{"formula": "Pb₆SSeTe₄", "sg": "Cm, no. 8", "case": "ε_biax = -3% in the (100) plane, all other strains zero", "xc": "WC", "theoretical band gap [eV]": 0.32}
{"formula": "Rb₂TaSBr₅", "sg": "I4mm, no. 107", "case": "constrained to the Cs₂TaSBr₅ lattice", "xc": "CAM-B3LYP", "theoretical band gap [eV]": 5.88}
{"formula": "ScAg₂BiS₄", "sg": "P2/m, no. 10", "xc": "SCAN", "theoretical band gap [eV]": 0.91}
{"formula": "Pt₃Ni", "sg": "P4/mmm, no. 123", "xc": "PBEsol+DMFT", "theoretical band gap [eV]": 0.00}